Within hybrid DFT (HSE06), HgAs2O6 (P-31m) (carriers: electrons, level: amset-hse06, length: 40, thickness: 5, oxide: 1.5, gates: 1, supply: 1, off: -10) is found to have a subthreshold swing of the n-type transistor of 66 mV per decade, a drain-induced barrier lowering of the n-type transistor of 33 mV/V, a mobility of electrons along the channel of 107 cm²/(V s) and a rate at which polar phonons scatter the channel's electrons of 65.0 per ps.

Cd3ZnS4 (I-42m) (carriers: electrons, level: amset, length: 16, thickness: 5, oxide: 1, gates: 2, supply: 0.7, off: -8) was studied in DFT (r2SCAN), where its subthreshold swing of the n-type transistor equals 66 mV per decade, its drain-induced barrier lowering of the n-type transistor equals 35 mV/V, its mobility of electrons along the channel equals 289 cm²/(V s) and its rate at which polar phonons scatter the channel's electrons equals 32.8 per ps.